Simulation summary

Formula; Space group; Case; Method; Remark; Result
Hf2FeIr3; Cmmm, orthorhombic; +0.75% strain applied along the [001] axis; HSE; -; "density of states within about 0.2 eV of the Fermi level 0.328 states/eV per atom; spin polarisation near the Fermi level -29.98 %; largest spin moment on one atom 3.148 μB"
AgHSe; Cc, monoclinic; -; r²SCAN; doubtful: it relaxed to a cell whose proportions differ from the given one's by over 8%; "onset of strong absorption (10 per μm) 2.299 eV; reflectance at 589 nm 23.72 %; refractive index at 589 nm 2.865; extinction coefficient at 589 nm 0.293; refractive index at 193 nm 2.107; extinction coefficient at 193 nm 1.106"
scandium sesquitelluride; Fddd, orthorhombic; shear strain of +2.4% between the [100] and [001] directions; SCAN0; -; computed smallest direct gap 1.505 eV
Na2SiSe3; Cmc21, orthorhombic; -; M08-HX; -; computed smallest direct gap 5.328 eV
HgBe3S3Se; Pmm2, orthorhombic; -; GGA-PBEsol; -; bulk modulus 82 GPa
copper(II) hexafluorozirconate; I4/m, tetragonal; -; r²SCAN; -; "lattice constant a 5.490 Å; lattice constant c 8.345 Å; density 3.549 g/cm³; mean distance to the nearest neighbour 1.950 Å"
CsSrBi; P4/nmm, tetragonal; at 1 gigapascals; HSE; -; computed band gap 1.50 eV
Li2CdGeSe3Te; Cm, monoclinic; -; r²SCAN; -; volume 26.1 Å³/atom